Computed values

| formula | system | theory | remark | ε(+2/0) − E_VBM, a-HfO₂ [eV] |
|---|---|---|---|---|
| O vacancy with 2 added H atoms near the amorphous HfO₂/amorphous SiO₂ interface | 2.7 Å into the amorphous HfO2 from interface 1 | HISS | one site in one model; the same calculation in HSE06 missed its lab check | 4.34 |